K$_3$Cd$_2$OsO$_6$ (space group C2/m) by r2SCAN => modulus of the Os atomic spin moment with SO coupling 1.35 μB
NbFeIrPt (space group I-4m2) by r2SCAN => modulus of the Nb atomic spin moment with SO coupling 0.24 μB, modulus of the Fe atomic spin moment with SO coupling 2.99 μB, modulus of the Ir atomic spin moment with SO coupling 0.20 μB, spin contribution to the total magnetic moment with SOC 2.82 μB per formula unit
Ba$_4$FeIr$_2$O$_{10}$ (space group Cmc2$_1$) by r2SCAN+U => modulus of the Fe atomic spin moment with SO coupling 3.73 μB, spin contribution to the total magnetic moment with SOC 5.71 μB per formula unit
BiMnPa$_2$O$_8$ (space group I-4) by r2SCAN => modulus of the Mn atomic spin moment with SO coupling 3.26 μB, spin contribution to the total magnetic moment with SOC 4.00 μB per formula unit
K$_2$PuCl$_6$ (space group P-1) by r2SCAN+rVV10 => modulus of the Pu atomic spin moment with SO coupling 3.66 μB, spin contribution to the total magnetic moment with SOC 3.85 μB per formula unit
PaTl$_2$Po$_3$ (space group C2/m) by r2SCAN+rVV10 => modulus of the Pa atomic spin moment with SO coupling 0.92 μB, spin contribution to the total magnetic moment with SOC 0.94 μB per formula unit
MgW$_4$O$_{12}$ (space group P-42m) by r2SCAN+U => modulus of the W atomic spin moment with SO coupling 0.21 μB
ZnCoPu$_2$O$_8$ (space group Cmmm) by r2SCAN+U => modulus of the Co atomic spin moment with SO coupling 2.51 μB, modulus of the Pu atomic spin moment with SO coupling 1.83 μB
La$_2$YbRhO$_6$ (space group P2$_1$/c) by r2SCAN => modulus of the Yb atomic spin moment with SO coupling 0.79 μB, spin contribution to the total magnetic moment with SOC 0.91 μB per formula unit
NaAm$_3$Ti$_2$Sb$_2$O$_{14}$ (space group C2/m) by r2SCAN => modulus of the Am atomic spin moment with SO coupling 5.13 μB, spin contribution to the total magnetic moment with SOC 17.51 μB per formula unit
Rb2Ba2IrO6 (space group C2/m) by r2SCAN => modulus of the Ir atomic spin moment with SO coupling 1.12 μB, modulus of the O atomic spin moment with SO coupling 0.17 μB
Cs$_3$Ac$_2$NpTe$_6$ (space group C2/m) by r2SCAN+rVV10 => modulus of the Np atomic spin moment with SO coupling 3.73 μB, spin contribution to the total magnetic moment with SOC 3.88 μB per formula unit
AmS (space group Fm-3m) by r2SCAN => modulus of the Am atomic spin moment with SO coupling 6.17 μB, spin contribution to the total magnetic moment with SOC 6.76 μB per formula unit
CsCdNpSe$_3$ (space group Cmcm) by r2SCAN+rVV10 => modulus of the Np atomic spin moment with SO coupling 3.63 μB, spin contribution to the total magnetic moment with SOC 3.88 μB per formula unit
Eu$_2$GeI$_6$ (space group P-31m) by r2SCAN+rVV10 => modulus of the Eu atomic spin moment with SO coupling 6.90 μB, spin contribution to the total magnetic moment with SOC 13.96 μB per formula unit
Sr2YSnO6 (space group P21/c) by r2SCAN => modulus of the O atomic spin moment with SO coupling 0.16 μB, spin contribution to the total magnetic moment with SOC 1.00 μB per formula unit
W$_2$Fe$_3$Si (space group P6$_3$/mmc) by r2SCAN => modulus of the Fe atomic spin moment with SO coupling 2.45 μB, spin contribution to the total magnetic moment with SOC 7.37 μB per formula unit
Mg2RhPt9 (space group P4/mmm) by r2SCAN => modulus of the Rh atomic spin moment with SO coupling 0.77 μB
K2AcRhO5 (space group Immm) by r2SCAN => modulus of the Rh atomic spin moment with SO coupling 0.88 μB
LiYb$_2$Pt$_2$ (space group Immm) by r2SCAN => modulus of the Yb atomic spin moment with SO coupling 0.18 μB
Sr$_2$ZrWO$_6$ (space group P-1) by r2SCAN+U => modulus of the W atomic spin moment with SO coupling 0.87 μB
Sr$_2$NpTiO$_6$ (space group C2/m) by r2SCAN+U => modulus of the Np atomic spin moment with SO coupling 2.43 μB
TlAgNpBr$_6$ (space group P-31c) by r2SCAN+rVV10 => modulus of the Np atomic spin moment with SO coupling 2.84 μB, spin contribution to the total magnetic moment with SOC 2.88 μB per formula unit
KPuSn$_2$Cl$_8$ (space group P-1) by r2SCAN+U => modulus of the Pu atomic spin moment with SO coupling 4.57 μB, spin contribution to the total magnetic moment with SOC 4.85 μB per formula unit